Computed values

Formula  Symmetry  System  Method  Calculated minimum direct band gap [eV]  experimental value
(101) tetragonal TlS surface  I4/mcm, No. 140  7.7 Å film  r2SCAN meta-GGA  1.666  TlS (TlS II, α-NaFeO2 type, R-3m): optical gap 1.0 eV (298 K, high-pressure phase retained at ambient pressure, uncertainty 0.1 eV, optical absorption)